Computed values

Compound, Case, Functional, Remark, "log10 of the equilibrium site occupancy (fraction of sites) by the intact molecule at 250 °C, neglecting reactions"
OH-terminated amorphous SiO₂ (4.1 OH nm⁻²), "isopropanol adsorbed, cell footprint 1.45 nm², gas pressure set to 10 Pa", transition-state theory on rev-vdW-DF2//r2SCAN+rVV10, not checked against measurements; one patch of a glass that a learned potential made; the slab has a lower form, -3.6